Calculated properties

crystal; space group; system; theory; remark; result
AuAgCuNa3C6; #8; -; r²SCAN+SOC; -; effective mass of electrons 0.32 m0
Mg3ScGaO6; R3m; -; DFT (LDA); -; atomic volume 11.2 Å³ per atom
GaB3N4; #215; -; PBEsol+D4; -; "Vickers hardness predicted by an empirical model 36.59 GPa; longitudinal wave velocity of the polycrystalline aggregate 11.77 km/s; transverse elastic wave velocity in the polycrystal 7.215 km/s; ΘD (elastic) 1236 K"
In2AgLiSe4; #82; -; DFT-r2SCAN; -; formation energy per atom -0.79 eV per atom
AgCuIn2Te4; I-42m; -; PET-OMat-S (machine-learned potential); -; "G_VRH 15.39 GPa; Young's modulus (Voigt–Reuss–Hill average) 40.90 GPa; elastic stiffness constant C11 52.76 GPa; elastic stiffness constant C12 34.22 GPa; elastic stiffness constant C13 33.34 GPa; elastic stiffness constant C33 50.88 GPa"
LiCsGeF6; #149; -3% biaxial strain in the (0001) plane; SevenNet-l3i5 (machine-learned potential); -; atomic volume 16.8 Å³ per atom
Sr2GeSe4; #40; -; optB88-vdW; doubtful: it includes the strain energy of another functional's geometry; formation energy per atom -1.34 eV per atom
Zr4GaSiC2; P-6m2; -; PET-OMAD-S (machine-learned potential); without LO-TO splitting; maximum zone-center phonon frequency (no LO-TO splitting) 577 1/cm
AlLi2BSe4; #82; -; AM05; -; harmonic average of the effective mass of holes over crystal directions 0.466 m0
AgCaSrSb; #216; -; DFT-PBEsol; -; formation energy per atom -0.69 eV per atom
CaB2HfO6; R-3c; -; DFT-PBEsol; without LO-TO splitting; maximum zone-center phonon frequency (no LO-TO splitting) 1238 1/cm
Ti3AgGa2; P4/mmm; -; DFT-r2SCAN; -; electronic density of states near the Fermi level (within about 0.2 eV) 0.851 states/eV per atom